{"formula": "MoSi2", "sg": "I4/mmm", "case": "interstitial P, most stable site, P next to 4 Si and 4 Mo", "xc": "DFT (r2SCAN)", "vibrational energy ħω of P in the fixed host (lowest of three modes) [meV]": 42, "vibrational energy ħω of P in the fixed host (middle of three modes) [meV]": 55, "vibrational energy ħω of P in the fixed host (highest of three modes) [meV]": 55}